{"compound": "Cd2Zn2Se3Te", "space_group": "Pm", "method": "Stillinger-Weber (force field)", "remark": "without LO-TO splitting", "highest phonon wavenumber at q = 0 (without LO–TO splitting) [1/cm]": 307}
{"compound": "NaAgGa2Te4", "space_group": "I-4", "system": "(001)-plane biaxial strain: -2.25%", "method": "DFT (PBEsol)", "calculated Eg^dir [eV]": 0.792}
{"compound": "ScTa3Ag4", "space_group": "I4mm", "method": "HSE06 hybrid DFT", "E_form [eV/atom]": 0.17}
{"compound": "BaCuZnSn", "space_group": "R3m", "method": "SevenNet-0 (machine-learned potential)", "K0 [GPa]": 43}
{"compound": "Ga3AlP3Sb", "space_group": "Amm2", "method": "B1WC", "calculated Eg^dir [eV]": 1.262}
{"compound": "Sc3Ir2Ga", "space_group": "P4/mmm", "method": "vdW-DF3-opt1", "average volume per atom [Å^3/atom]": 16.9}
{"compound": "NiSc", "space_group": "Cmcm", "method": "DFT (PBEsol)", "calculated Eg [eV]": 0.00}
{"compound": "β1-Cu3Al", "space_group": "Fm-3m", "system": "-1% uniaxial strain along [001]", "method": "HSE06 hybrid DFT", "remark": "doubtful: the k-mesh, or the interpolation on it, may be too coarse", "strain energy per atom [meV atom⁻¹]": 0.001, "uniaxial normal stress (compression negative) [GPa]": -0.319}
{"compound": "Ba2PbF6", "space_group": "Immm", "method": "r2SCAN+SOC", "reciprocal of the direction-averaged inverse hole effective mass [mₑ]": 3.041}
{"compound": "Pt2P3N", "space_group": "P21", "system": "uniaxial strain ∥ [010]: -1.5%", "method": "PBE0", "calculated Eg [eV]": 1.43}
{"compound": "AgGa7", "space_group": "Fm-3m", "method": "DFT-LDA", "average volume per atom [Å^3/atom]": 16.9}
{"compound": "Mo3C2", "space_group": "C2/m", "lab value": "Mo3C2 (phase not stated): formation enthalpy -0.133 eV/atom", "method": "SCAN", "remark": "doubtful: it includes the strain energy of another functional's geometry", "E_form [eV/atom]": -0.03}
{"compound": "half-Heusler TiPtGe", "system": "(001)-plane biaxial strain: -0.8%", "method": "PET-OMat-S (machine-learned potential)", "strain energy per atom [meV atom⁻¹]": 1.218, "mean in-plane stress (negative in compression) [GPa]": -1.346}
{"compound": "Na2LiNb3O6", "space_group": "Cm", "method": "MACE-MPA-0 (machine-learned potential)", "K0 [GPa]": 123}
{"compound": "GeSiO4", "space_group": "C2221", "method": "r2SCAN meta-GGA", "K0 [GPa]": 16}
{"compound": "K2ZrH6", "space_group": "P-62m", "method": "DFT-LDA", "direction-averaged optical dielectric constant": 3.967, "zero-frequency electronic refractive index (directional average)": 1.992, "refractive index difference ne − no": 0.215}
{"compound": "Rb4SeS5", "space_group": "Cm", "method": "DFT (PBEsol)", "remark": "doubtful", "εs": 7.9}
{"compound": "BaYCu2Ge2", "space_group": "P-3m1", "method": "r2SCAN meta-GGA", "calculated Eg [eV]": 0.00}
{"compound": "GaB2N2P", "space_group": "P3m1", "method": "BEEF-vdW", "average volume per atom [Å^3/atom]": 11.5}
{"compound": "Ta5Ru", "space_group": "Cmmm", "system": "+4.5% uniaxial strain along [100]", "method": "HISS", "average DOS within approximately ±0.2 eV of the Fermi level [states/eV per atom]": 0.619, "strain energy per atom [meV atom⁻¹]": 21.81, "uniaxial normal stress (compression negative) [GPa]": 9.333}
{"compound": "KGaS2", "space_group": "C2/c", "method": "HSE06+BSE", "binding energy of the first direct exciton [eV]": 0.703, "RI at 589 nm (incl. excitons)": 2.204}
{"compound": "K4Na2PBi", "space_group": "P-6m2", "method": "DFT (PBEsol)", "K0 [GPa]": 16}
{"compound": "Mg2ZnC3N6", "space_group": "C2/m", "system": "at 16 GPa", "method": "HSE06+BSE", "binding energy of the first direct exciton [eV]": 0.766, "lowest bright exciton energy [eV]": 4.315, "RI at 589 nm (incl. excitons)": 2.020}
{"compound": "ZrPd2In", "space_group": "P63/mmc", "method": "optB88-vdW", "average DOS within approximately ±0.2 eV of the Fermi level [states/eV per atom]": 0.659}